Calculated properties

compound & symmetry & case & functional & remark & result \\
\hline
Zr(NMe2)4 adsorbed on bare anatase TiO2(101) & - & coverage 0.52 per nm², intact & ωB97M-V//r2SCAN+rVV10 & not checked against measurements; partly dissociated, with a bond stretched by over 18% & E$_{slab}$+ads − E$_{slab}$ − E$_{ads}$,free -3.95 eV \\
HfZrO4 & Pc & C on O's site next to a vacancy of O, polar orthorhombic phase, Hf and Zr in alternate (001) planes, charge -1, spin 1/2, on the O site with 1 Hf and 2 Zr at a mean 2.11 Å and the O site with 2 Hf and 2 Zr at a mean 2.19 Å, about C1 symmetry, nucleus: Hf with 5 O at 2.08 to 2.21 Å and 1 C at 2.12 Å, 3.93 Å from the atom with the most spin & DD-PBE0 on HSE06 geometries & this charge is never the stable one & site spin magnetisation (Voronoi-cell integration) 0.134 electrons \\
aqueous half-reaction [Fe(CN)6]³⁻ + e⁻ ⇌ [Fe(CN)6]⁴⁻ & - & ligand, in any protonation state: cyanide & r2SCAN-D4/SMD//B3LYP-D4 with 12 explicit outer waters & the method's mean absolute error on like measurements is 0.30 V & standard reduction potential vs. SHE 0.62 V \\
B/TaSi$_2$(10$\bar{1}$2) (Si-terminated surface) & - & 1.0 B/nm², most stable site & r2SCAN+rVV10 on rescaled rev-vdW-DF2 geometries & the same calculation in rev-vdW-DF2 missed its lab check on pure metals & reaction energy ΔE of BH$_3$(g) → B(ads) + 3/2 H$_2$(g) (ΔE < 0 exothermic) -0.95 eV \\
zinc-blende Si$_{0.5}$Ge$_{0.5}$ & - & C–H complex (C$_\text{Si}$–H$_\text{i}$), an ordered alloy, charge 0, spin 1/2, about C3v symmetry, nucleus: H with 1 C at 1.11 Å, part of the defect, 2.16 Å from the atom with the most spin & DD-PBE0 on HSE06 geometries & - & ¹H isotropic hyperfine coupling constant -16.0 MHz; ¹H dipolar hyperfine coupling T (A∥ = a$_{iso}$ + 2T) 15.3 MHz; site spin magnetisation (Voronoi-cell integration) 0.121 electrons \\
Si-terminated C54 TiSi2(010) with a flat, clean surface & - & cut with its top layer 0.72 Å above the next (Ti) layer, primitive surface cell, with a the shortest axis and c the longest & PBEsol + Boltzmann transport & the same calculation in r2SCAN missed its lab check on pure metals; the bare face reconstructs in a wider cell & 1 − p, with p the Fuchs specularity parameter (0 for specular reflection) 0.250; dρ/d(1/t) per surface in the thick-film limit, averaged over transport directions 4.85 μΩ cm nm; dρ/d(1/t) per surface in the thick-film limit, J ∥ [100] 1.73 μΩ cm nm; dρ/d(1/t) per surface in the thick-film limit, J ∥ [001] 8.01 μΩ cm nm; 1 - p, unrelaxed (0 for a specular surface) 0.171; dρ/d(1/t) per surface in the thick-film limit for specularity parameter p = 0 19.38 μΩ cm nm \\
gas-phase ion-pair formation e⁻ + SnMe(OH) → Sn(OH)⁺ + CH3⁻ + e⁻ & - & - & B2GP-PLYP-D3(BJ)//ωB97X-D3(BJ) & not checked against measurements & thermodynamic threshold (T = 0 K) 9.13 eV \\
gas-phase negative ion formation via e⁻ + GeCl$_2$(OH) → GeCl(OH)⁻ + Cl & - & - & B2GP-PLYP-D3(BJ)//ωB97X-D3(BJ) & not checked against measurements & thermodynamic threshold (T = 0 K) 1.05 eV \\
the gas-phase dissociation Co(OH) → Co + OH & - & - & r2SCAN-D4//ωB97X-D3(BJ) & not checked against measurements & D_0 3.59 eV \\
amorphous Al2O3 between W(110) electrodes & - & O atom (bonded to 1 Al at 1.83 Å and 2 W at 2.02 to 2.08 Å; 1.5 Å into the amorphous Al2O3 from the electrode's outer plane) in a stack & PBEsol ΔSCF on r2SCAN geometries & atoms' shifts narrowly missed their lab check; one small model of the interface; the stack has a lower, rebuilt form; the shift's zero is unsure by a few tenths of an eV & O 1s binding energy shift relative to the average in amorphous Al$_2$O$_3$ at 3 to 5.5 Å from the metal -1.17 eV; initial-state contribution to the O 1s core-level shift relative to the mean line in the amorphous Al$_2$O$_3$ at 3 to 5.5 Å from the metal 0.39 eV; final-state contribution to the O 1s core-level shift relative to the mean line in amorphous Al$_2$O$_3$ 3 to 5.5 Å from the metal -1.56 eV \\
C(CCH$_3$)CCHCHCH ring adsorbed on Al/Ni-terminated NiAl(110) & - & - & rev-vdW-DF2 & - & total net Bader charge summed over the adsorbate atoms -1.71 e; ΔΦ (after minus before adsorption) at one adsorbate per 0.94 nm² -0.51 eV; highest harmonic wavenumber of the adsorbate 3128 cm-1 \\
a 2-atom Ti cluster on bare InP(110) & - & lowest form found, including any reaction with the surface & r2SCAN+rVV10 & this method missed its lab check; an atom lies within the surface; it reacts with the surface, and a lower structure may well be missing & E$_b$ = [n E$_{adatom}$/slab − E$_{cluster}$/slab − (n − 1) E$_{slab}$]/n 0.08 eV; excess energy per atom relative to the bulk metal 0.48 eV; mean adsorption energy per atom relative to free atoms (positive = exothermic) 4.40 eV \\